Computed values

With r2SCAN, we obtain for Mg3Cd3S4Se2 (space group P3m1) (+1.5% biaxial strain in the (0001) plane) an effective mass of electrons of 0.21 m_0. Calculations on intermetallic Nb$_{2}$CrFe$_{3}$ (space group P6$_{3}$/mmc, #194) (uniaxially strained by +2.4% along [0001]) with HISS yield a calculated energy gap of 0.0 eV. With HSE06, we obtain for ZrAgSb (space group Pnma) a density of states within about 0.4 eV of the Fermi energy of 0.314 states/eV per atom. With r2SCAN, we obtain for barium palladium sulfide (BaPd$_{2}$S$_{4}$) (space group P2$_{1}$/m, #11) an effective mass of electrons of 0.89 m_0.